{"formula": "Li2GeSeS2", "sg": "Cc", "xc": "PBEsol", "remark": "doubtful: it includes the strain energy of another functional's geometry", "energy of mixing from Li2GeS3 and Li2GeSe3 in the Cc structure [meV/atom]": 10.34}